DFT results

PBE run on Er3Ge6MnV2 in Cmmm finished: atomic volume = 18.0 Å³ per atom